With r²SCAN+rVV10, we obtain for the coincidence interface of Si-terminated CoSi2(111) with β-Si3N4(0001) (matched at 4:1 surface cells, rotated by 0°, Si3N4 strained by -1.2% and -1.2%) (remark: not checked against measurements; an idealized interface) an energy per unit area to cleave the CoSi2 just behind its interfacial layer of 3.60 J m⁻².